First-principles data

Within r²SCAN, monoclinic ordered ScP0.5Sb0.5 (C2/m) is found to have a mean atomic volume of 22 Å^3/atom. A Ge-for-Al substitution (Ge_Al) (site 1 of 2) in trigonal Ga3Al2BAs6 (P3m1) (1 in 6) was studied in HSE, where its computed largest eigenvalue gap in the neighborhood of the Fermi level equals 0.718 eV and its computed HOMO-LUMO gap equals 0.000 eV. A Sc-for-Nb substitution (Sc_Nb) in cubic Laves phase NbCr2 (1 in 8) was studied in rev-vdW-DF2 (remark: doubtful: it includes the strain energy of another functional's geometry), where its substitutional energy equals 0.0 eV. tetragonal TiSiC2 (P-4m2) was studied in MACE-MPA-0 (machine-learned potential), where its second-order elastic constant C44 equals 61.03 GPa and its polycrystalline Poisson's ratio ν (Hill average) equals 0.373. Within r²SCAN, neutral antisite Nb on the Bi sublattice (Nb_Bi) in tetragonal bismuth orthoniobate (I41/a) (24-atom cell) is found to have a net spin magnetisation per cell of 2 μB and a maximum spin magnetic moment on a single atom of 1.236 μB. A (001) slab of monoclinic strontium zinc oxide (Sr2ZnO3) (C2/c) (5.9 Å film) was studied in HSE12s, where its ionization potential equals 5.4 eV. A (100) slab of tetragonal lanthanum ruthenium germanide (LaRuGe3) (I4mm) (8.8 Å film) was studied in HSE03+SOC, where its computed band gap E_g equals 0.0 eV. A neutral Ag vacancy in Sr5Pd2Ag (Fmmm) (32-atom cell) was studied in r²SCAN, where its electronic DOS in a window of about ±0.4 eV centered on the Fermi energy equals 0.593 states/eV per atom. Within HSE, a (001) slab of tetragonal V-Mo compound VMo (P4/nmm) (12.2 Å film) (remark: doubtful: it includes the strain energy of another functional's geometry) is found to have an E_surf of 3.7 J/m^2. A neutral Li interstitial in GaB4P5 (R3m) (30-atom cell) was studied in r2SCAN+D3(BJ), where its electronic DOS in a window of about ±0.4 eV centered on the Fermi energy equals 0.132 states/eV per atom. SrAg5Al7 (Cm) was studied in HSE, where its electronic DOS in a window of about ±0.4 eV centered on the Fermi energy equals 0.218 states/eV per atom. The (110) surface of TaAuAg (P4/nmm) (6.0 Å film) was studied in HSE, where its electronic DOS in a window of about ±0.2 eV centered on the Fermi energy equals 0.348 states/eV per atom. A Sc-for-Hf substitution (Sc_Hf) (6-fold site) in monoclinic Hf3Co4Ge2Si2 (C2/m) (1 in 9) was studied in r²SCAN, where its unit-cell parameter a equals 7.486 Å, its b equals 12.73 Å, its lattice parameter c equals 3.744 Å, its average bond length at the dopant site (6 nearest neighbors) equals 2.712 Å and its relative change in volume per atom equals 0.191 %. Re substituting for Nb in ilmenite-type LiNbO3 (R-3) (1 in 8) was studied in r2SCAN+rVV10, where its net spin magnetisation per cell equals 2 μB and its maximum spin magnetic moment on a single atom equals 1.002 μB. A (11-20) slab of trigonal cadmium gallium hafnium oxide (CdGa2HfO6) (P-3m1) (6.8 Å film) was studied in HSE, where its E_surf equals 0.8 J/m^2. A (110) slab of tetragonal CuGeP2 (I-42d) (7.5 Å film) was studied in r2SCAN+D3(BJ), where its E_surf equals 1.1 J/m^2. Within HSE, neutral antisite Se on the Hg sublattice (Se_Hg) (next to 4 Te) in rhombohedral ordered HgSe0.5Te0.5 (R3m) (32-atom cell) is found to have a computed largest eigenvalue gap in the neighborhood of the Fermi level of 0.372 eV and a computed HOMO-LUMO gap of 0.372 eV. Within PET-OMat-S (machine-learned potential), hexagonal ZrMn6AlInSn4 (P-6m2) is found to have a bulk modulus B_0 of 84 GPa. Neutral antisite Sb on the Sn sublattice (Sb_Sn) in tetragonal strontium tin antimonide (Sr2SnSb2) (P4/mbm) (30-atom cell, from the pure elements) was studied in LDA (remark: doubtful: it includes the strain energy of another functional's geometry), where its E_form equals 0.0 eV. Within LDA, GaAl6As7 (I-4m2) is found to have a computed largest eigenvalue gap in the neighborhood of the Fermi level of 1.450 eV and a computed HOMO-LUMO gap of 1.450 eV. Within r2SCAN+SOC, a Ta-for-In substitution (Ta_In) in CuAl2-type AgIn2 (1 in 16) (remark: doubtful: it includes the strain energy of another functional's geometry) is found to have a substitutional energy of 2.2 eV. A (001) slab of tetragonal dibarium germanate (I4/mmm) (6.5 Å film) was studied in HSE, where its ionization potential equals 3.8 eV. Within GGA-PBEsol, cubic barium copper arsenide (BaCuAs) (P213) is found to have a mean atomic volume of 24 Å^3/atom. The neutral Pt vacancy (V_Pt) (5-fold site) in tetragonal calcium platinum aluminum germanide (Ca2Pt3AlGe4) (P-4m2) (30-atom cell) was studied in r²SCAN, where its electronic DOS in a window of about ±0.4 eV centered on the Fermi energy equals 0.365 states/eV per atom.